First-principles data

Ca3Al2As4 (space group C2/c, No. 15) | r2SCAN meta-GGA | maximum phonon wavenumber 376 1/cm | arithmetic mean of the phonon frequencies 184 1/cm | Debye temperature θ_D from the average phonon frequency 353 K | widest phononic band gap 34 1/cm | zero-point energy correction 34.3 meV per atom | specific isochoric heat capacity c_v at T = 298 K 0.438 J/(g K)
Fe3Ge (space group Pm-3m, No. 221) | r2SCAN meta-GGA | maximum phonon wavenumber 309 1/cm | arithmetic mean of the phonon frequencies 200 1/cm | Debye temperature θ_D from the average phonon frequency 384 K | widest phononic band gap 0 1/cm | zero-point energy correction 37.2 meV per atom | specific isochoric heat capacity c_v at T = 298 K 0.383 J/(g K)
Ba2MnZrSe5 (space group Cmc21, No. 36) | r2SCAN+rVV10 | maximum phonon wavenumber 270 1/cm | arithmetic mean of the phonon frequencies 126 1/cm | Debye temperature θ_D from the average phonon frequency 242 K | widest phononic band gap 8 1/cm | zero-point energy correction 23.5 meV per atom | specific isochoric heat capacity c_v at T = 298 K 0.265 J/(g K)
SrCa2BiN (space group P4/mmm, No. 123) | r2SCAN+rVV10 | maximum phonon wavenumber 465 1/cm | maximum ω_LO(Γ) 407 1/cm | arithmetic mean of the phonon frequencies 177 1/cm | Debye temperature θ_D from the average phonon frequency 340 K | widest phononic band gap 0 1/cm | zero-point energy correction 33.0 meV per atom
GaTi4N3 (space group P63/mmc, No. 194) | r2SCAN meta-GGA (remark: may be too low, without LO-TO splitting) | maximum phonon wavenumber 626 1/cm
Al3BC3 (space group P63cm, No. 185) | r2SCAN meta-GGA | maximum phonon wavenumber 1675 1/cm | arithmetic mean of the phonon frequencies 546 1/cm | Debye temperature θ_D from the average phonon frequency 1048 K | widest phononic band gap 435 1/cm | zero-point energy correction 101.6 meV per atom | specific isochoric heat capacity c_v at T = 298 K 0.830 J/(g K)
MgMnF6 (space group R-3, No. 148) | r2SCAN+U | maximum phonon wavenumber 730 1/cm | maximum ω_LO(Γ) 730 1/cm | arithmetic mean of the phonon frequencies 339 1/cm | Debye temperature θ_D from the average phonon frequency 651 K | widest phononic band gap 92 1/cm | zero-point energy correction 63.1 meV per atom
CrTi2(PO4)3 (space group C2/c, No. 15) | r2SCAN+U (remark: has imaginary modes; may be too low, without LO-TO splitting) | maximum phonon wavenumber 1074 1/cm
C2H3KS3 (space group P21/c, No. 14) | r2SCAN+rVV10 | maximum phonon wavenumber 3121 1/cm | arithmetic mean of the phonon frequencies 775 1/cm | Debye temperature θ_D from the average phonon frequency 1487 K | widest phononic band gap 1558 1/cm | zero-point energy correction 144.1 meV per atom | specific isochoric heat capacity c_v at T = 298 K 0.819 J/(g K)
Ca2Nb2O7 (space group P-1, No. 2) | r2SCAN meta-GGA | maximum phonon wavenumber 891 1/cm | maximum ω_LO(Γ) 891 1/cm | arithmetic mean of the phonon frequencies 354 1/cm | Debye temperature θ_D from the average phonon frequency 680 K | widest phononic band gap 67 1/cm | zero-point energy correction 65.9 meV per atom
InAsF6 (space group R-3) | r2SCAN meta-GGA | maximum phonon wavenumber 715 1/cm | maximum ω_LO(Γ) 714 1/cm | arithmetic mean of the phonon frequencies 298 1/cm | Debye temperature θ_D from the average phonon frequency 572 K | widest phononic band gap 138 1/cm | zero-point energy correction 55.4 meV per atom
BiCrSnO6 (space group P42nm, No. 102) | r2SCAN+U (remark: may be too low, without LO-TO splitting) | maximum phonon wavenumber 733 1/cm